First-principles data

amorphous-phase InGaZnO4, O atom (bonded to 2 Ga and 1 Zn; 2.96 Å from the defect) at interstitial H (charge -1; as a hydroxyl; nearest metals Zn at 2.4 Å, Zn at 2.5 Å, Zn at 2.6 Å, In at 2.6 Å and Ga at 2.8 Å)
functional: LAK on r2SCAN geometries
remark: such values missed their lab check; a learned potential made the glass; it may ionize in a larger cell; metals trap two of the electrons, and in HSE06 such forms are almost never as stable as charge +1
¹⁷O C_Q: 4.65 MHz